Formula; Symmetry; System; Method; Mean distance to the nearest neighbour [Å]; Shortest distance from Se to its first shell of neighbours [Å]; Longest distance from Se to its first shell of neighbours [Å]
TaSe2 (tantalum diselenide); R-3m; (0001)-plane biaxial strain: +1.6%, cell clamped out of plane; r²SCAN+D3(BJ); 2.602; 2.602; 2.602
trüstedtite (trinickel tetraselenide); -; (001)-plane biaxial strain: +1.5%, cell clamped out of plane; r2SCAN meta-GGA; 2.347; 2.320; 2.428